Simulation summary

crystal, system, theory, result
H-terminated Si(100)-(2×1) (one H per dimer atom) after addition of 3.4 HF per nm², "recoil ejection of SiF3 from the surface, T = 0 K, supercell area 1.18 nm², one trajectory following a 4.776 eV outward normal recoil of the whole SiF3 species, with its Si atom 1.08 Å deeper than the topmost atom and 1 Si–Si bond to the surface", r²SCAN molecular dynamics, maximum substrate atom displacement at the moment of SiF3 escape 0.96 Å
"initially bare TiN(100), then modified (N replaced by 2 O: 1.4 per nm²)", "recoil ejection of TiO from the surface, kick along the outward normal to the group TiO as a whole, which has 4 Ti-N and 1 Ti-O bonds to the surface and whose Ti lies 1.65 Å below the highest atom, 0.71 nm² cell at 0 K, one trajectory after a recoil of 7.51 eV", r²SCAN molecular dynamics, maximum substrate atom displacement at the moment of TiO escape 0.20 Å
"Si0.5Ge0.5(100)-(2×1), with one H on each dimer atom, then modified (H replaced by F: 6.5 per nm²)", "recoil ejection of SiF3 from the surface, 3.594 eV of recoil energy imparted along the outward normal to the entire SiF3 moiety, attached via 1 Si–Ge bond with its Si lying 0.98 Å beneath the topmost atom, 1.22 nm² simulation cell, 0 K, single run", r²SCAN molecular dynamics, maximum substrate atom displacement at the moment of SiF3 escape 0.82 Å